Computed values

Within r²SCAN+rVV10, Re2TaTe3 (Pm) is found to have a net magnetization of 0.00 μB/atom.
Within r²SCAN+rVV10, RbAlSb2 (P-421m) is found to have a net magnetization of 0.00 μB/atom.
Within optB86b-vdW, F6LuTl (Amm2) is found to have a net magnetization of 0.00 μB/atom.
Within r²SCAN, Hf4Ir3Ni (Amm2) is found to have a net magnetization of 0.00 μB/atom.
Within r²SCAN+rVV10, AgHg2I6Rb (P1) is found to have a net magnetization of 0.00 μB/atom.
Within HSEsol, AgBiCs2 (Cmcm) is found to have a net magnetization of 0.00 μB/atom.
Within r²SCAN, La2Pt5Si3 (Ibam) is found to have a net magnetization of 0.00 μB/atom.
Within PBE, CeGa2Rh3 (P6/mmm) is found to have a net magnetization of 0.00 μB/atom.